Calculated properties

PtTiS₂Te₂ (P3m1, trigonal) | DFT-LDA | average DOS within approximately ±0.2 eV of the Fermi level 0.794 states/eV per atom | spin polarization near the Fermi level 21.04 % | highest spin moment of any atom 0.183 Bohr magnetons
Ir₄Cu₃Ge₂ (P3̄m1, trigonal) | DFT (PBEsol) | volume 13.1 A^3/atom